Q: What does HSE06 give for alpha-Ti [P63/mmc] (+1% uniaxial strain along [11-20], other dimensions held)?
A: The lowest ω_opt(Γ) (< 0 if imaginary) is 36.19 1/cm.

Task: estimate the r2SCAN result for AgBr3 [R-3m].
Answer: V/N 31 Å³ per atom

Q: What does PBEsol give for CaBiBS₄ [C2/m]?
A: The harmonic mean of the directional hole effective masses is 0.604 mₑ and the frequency of the highest optical mode at Γ in the computed cell is 883.2 1/cm.

Task: estimate the TASK result for GaAlN₂ [Pmmn].
Answer: calculated direct gap E_g,dir 3.869 eV

Task: estimate the r2SCAN result for Sr₂Nb₂S₇ [Cmc2₁].
Answer: ΔE_f -1.5 eV atom⁻¹

Q: What does HSE06 give for IrPdCuAl [F-43m]?
A: The lowest ω_opt(Γ) (< 0 if imaginary) is 160.5 1/cm.

Q: What does PBEsol give for B2 FeSi (under biaxial strain of -1% in the (111) plane) (remark: doubtful)?
A: The average Fermi velocity is 1.651 10⁵ m/s.

Task: estimate the WC result for BaAuIn₅ [P4/mmm].
Answer: electronic density of states near the Fermi level (within about 0.2 eV) 0.447 states/eV per atom

Q: What does OFR2 give for Be₅Pd [F4̄3m]?
A: The electronic density of states near the Fermi level (within about 0.2 eV) is 0.147 states/eV per atom.

Task: estimate the r2SCAN result for TiRu₃B [Pm3̄m].
Answer: dimensionless electron–phonon coupling λ_el-ph 0.296 and electron mean free path at 300 K 9.377 nm

Task: estimate the r2SCAN result for Cd2SnO4 [Pbam].
Answer: lowest ω_opt(Γ) (< 0 if imaginary) 76.91 1/cm

Task: estimate the PBEsol result for Y₃Ag₂In [P4/mmm].
Answer: ρ(300 K) 44 micro-ohm cm

Task: estimate the SCAN+rVV10 result for InAl₃Sb₂As₂ [Cm] (remark: doubtful: the gap is so narrow that the bands may be inverted).
Answer: average electron effective mass 0.10 mₑ

Q: What does MS1 give for HfW₂Si₆ [C222]?
A: The V/N is 14 Å³ per atom.

Task: estimate the HISS result for La₂Pt₂SbP [P3m1].
Answer: calculated VBM–CBM gap 0.0 eV

Q: What does HSE06 give for YAlGe [P-6m2]?
A: The calculated VBM–CBM gap is 0.0 eV.